Calculated properties

We ran r2SCAN + SOC on C15 LaIr2 (r²SCAN geometry) and found that its ρλ at constant λ is 28.4 ×10⁻¹⁶ Ω m².
We ran r2SCAN + SOC on BaNi2P4 (Immm) (r2SCAN structure, axes a < b < c) and found that its product of bulk resistivity and electron mean free path for current along a, with constant mean free path is 28.7 ×10⁻¹⁶ Ω m², its ρλ along the b axis at constant λ is 17.2 ×10⁻¹⁶ Ω m², its c-axis ρ₀λ figure of merit in the constant-mean-free-path approximation is 26.2 ×10⁻¹⁶ Ω m² and its resistivity × mean free path (constant MFP, based on direction-averaged conductivity) is 22.9 ×10⁻¹⁶ Ω m².
We ran HSE06 on orthorhombic CuBi (Pmma, No. 51) (structure optimized with r2SCAN, axes chosen so that c > a > b) (remark: without dispersion, so weakly bound layers or chains may lie too far apart) and found that its product of bulk resistivity and electron mean free path for current along a, with constant mean free path is 12.0 ×10⁻¹⁶ Ω m², its ρλ along the b axis at constant λ is 15.9 ×10⁻¹⁶ Ω m², its c-axis ρ₀λ figure of merit in the constant-mean-free-path approximation is 96.1 ×10⁻¹⁶ Ω m² and its resistivity × mean free path (constant MFP, based on direction-averaged conductivity) is 19.2 ×10⁻¹⁶ Ω m².
We ran r2SCAN + SOC on tetragonal Zr2Ni2Sn (P4/mbm, No. 127) (r²SCAN geometry) and found that its product of bulk resistivity and electron mean free path for current along a, with constant mean free path is 36.6 ×10⁻¹⁶ Ω m², its c-axis ρ₀λ figure of merit in the constant-mean-free-path approximation is 8.03 ×10⁻¹⁶ Ω m² and its resistivity × mean free path (constant MFP, based on direction-averaged conductivity) is 16.7 ×10⁻¹⁶ Ω m².
When RhZn (Pm-3m) is calculated with RPBE (remark: not checked against measurements), the ρλ at constant λ is 7.59 ×10⁻¹⁶ Ω m².
When YCoGa5 (P4/mmm) (r2SCAN structure) is calculated with LAK, the product of bulk resistivity and electron mean free path for current along a, with constant mean free path is 14.4 ×10⁻¹⁶ Ω m², the c-axis ρ₀λ figure of merit in the constant-mean-free-path approximation is 34.8 ×10⁻¹⁶ Ω m² and the resistivity × mean free path (constant MFP, based on direction-averaged conductivity) is 17.9 ×10⁻¹⁶ Ω m².
We ran LAK on L12 scandium trialuminide (Pm-3m, No. 221) (remark: not checked against measurements) and found that its ρλ at constant λ is 13.2 ×10⁻¹⁶ Ω m².
When orthorhombic NbRhSi (Pnma, No. 62) (structure optimized with r2SCAN, axes chosen so that c > a > b) is calculated with r2SCAN, the product of bulk resistivity and electron mean free path for current along a, with constant mean free path is 57.4 ×10⁻¹⁶ Ω m², the ρλ along the b axis at constant λ is 41.7 ×10⁻¹⁶ Ω m², the c-axis ρ₀λ figure of merit in the constant-mean-free-path approximation is 54.8 ×10⁻¹⁶ Ω m² and the resistivity × mean free path (constant MFP, based on direction-averaged conductivity) is 50.3 ×10⁻¹⁶ Ω m².
We ran LAK on triclinic CsHg (P-1, No. 2) (r²SCAN geometry, a < b < c setting) and found that its resistivity × mean free path (constant MFP, based on direction-averaged conductivity) is 44.8 ×10⁻¹⁶ Ω m².
We ran r2SCAN + SOC on trigonal HfCu2P2 (P-3m1, No. 164) (r²SCAN geometry) and found that its product of bulk resistivity and electron mean free path for current along a, with constant mean free path is 54.9 ×10⁻¹⁶ Ω m², its c-axis ρ₀λ figure of merit in the constant-mean-free-path approximation is 37.7 ×10⁻¹⁶ Ω m² and its resistivity × mean free path (constant MFP, based on direction-averaged conductivity) is 47.6 ×10⁻¹⁶ Ω m².
We ran PBEsol on Pd3Bi (Pmma) (r2SCAN structure, axes c < b < a) and found that its product of bulk resistivity and electron mean free path for current along a, with constant mean free path is 21.8 ×10⁻¹⁶ Ω m², its ρλ along the b axis at constant λ is 28.0 ×10⁻¹⁶ Ω m², its c-axis ρ₀λ figure of merit in the constant-mean-free-path approximation is 14.9 ×10⁻¹⁶ Ω m² and its resistivity × mean free path (constant MFP, based on direction-averaged conductivity) is 20.2 ×10⁻¹⁶ Ω m².
When rock-salt zirconium mononitride (Fm-3m, No. 225) is calculated with TASK (remark: not checked against measurements), the ρλ at constant λ is 6.69 ×10⁻¹⁶ Ω m².
We ran r2SCAN on hexagonal Mg3Pd (P6_3/mmc, No. 194) (r²SCAN geometry) and found that its product of bulk resistivity and electron mean free path for current along a, with constant mean free path is 10.2 ×10⁻¹⁶ Ω m², its c-axis ρ₀λ figure of merit in the constant-mean-free-path approximation is 8.96 ×10⁻¹⁶ Ω m² and its resistivity × mean free path (constant MFP, based on direction-averaged conductivity) is 9.73 ×10⁻¹⁶ Ω m².
When orthorhombic BaIrIn2 (Cmcm, No. 63) (r²SCAN geometry, a < c < b setting) is calculated with r2SCAN + SOC, the product of bulk resistivity and electron mean free path for current along a, with constant mean free path is 17.0 ×10⁻¹⁶ Ω m², the ρλ along the b axis at constant λ is 40.8 ×10⁻¹⁶ Ω m², the c-axis ρ₀λ figure of merit in the constant-mean-free-path approximation is 21.3 ×10⁻¹⁶ Ω m² and the resistivity × mean free path (constant MFP, based on direction-averaged conductivity) is 23.0 ×10⁻¹⁶ Ω m².
When Ta2PdSe6 (C2/m) (r2SCAN structure, axes b < c < a) is calculated with PBEsol (remark: without dispersion, so weakly bound layers or chains may lie too far apart), the resistivity × mean free path (constant MFP, based on direction-averaged conductivity) is 73.0 ×10⁻¹⁶ Ω m².
We ran r2SCAN on hexagonal Zr5Sn3B (P6_3/mcm, No. 193) (r²SCAN geometry) and found that its product of bulk resistivity and electron mean free path for current along a, with constant mean free path is 46.1 ×10⁻¹⁶ Ω m², its c-axis ρ₀λ figure of merit in the constant-mean-free-path approximation is 12.1 ×10⁻¹⁶ Ω m² and its resistivity × mean free path (constant MFP, based on direction-averaged conductivity) is 23.8 ×10⁻¹⁶ Ω m².